Simulation summary

crystal, symmetry, system, functional, minimum static SCPH frequency in the supercell at 600 K with a machine-learning interatomic potential [cm-1], "static ω of the softest cell-doubling phonon (T = 600 K, SCPH, ML potential) [cm-1]", static-limit frequency of the softest q = 0 optical phonon at 600 K from SCPH with a machine-learned force field [cm-1], "static ω(Γ) of the lowest optical mode, if IR-active, at T = 600 K (SCPH, MLIP) [cm-1]", anharmonicity measure σ including zero-point motion at 600 K from SCPH with a machine-learned potential, SCPH atomic volume at 600 K using a machine learning interatomic potential [Å³ per atom]
Hg2Cu2AsI3, P-4m2, temperature: 600, "PET-OMat, anharmonic (SCPH), on a structure that the potential relaxed and DFT didn't", 3, 3, 20, 20, 0.58, 33.06